Simulation summary

spinel CdCr2S4 in Fd-3m, no spin
functional: vdW-DF-cx
E − E(FM start): 1218 meV per Cr atom

CrF₃ in R3̄c, no. 167, ferromagnetic (101̄0) sheets with alternating magnetization
functional: PBEsol+U
remark: doubtful: it includes the strain energy of another functional's geometry
E − E(FM start): -1.45 meV per Cr atom

CrTaN₂ in P4/mmm, no. 123, ferromagnetic (110) sheets with alternating magnetization
functional: WC
remark: doubtful: it includes the strain energy of another functional's geometry
E − E(FM start): -32.77 meV per Cr atom

CaCrF₄ in I4/mcm, no. 140, ISPIN = 1
functional: r2SCAN meta-GGA
remark: doubtful: it includes the strain energy of another functional's geometry
E − E(FM start): 3630 meV per Cr atom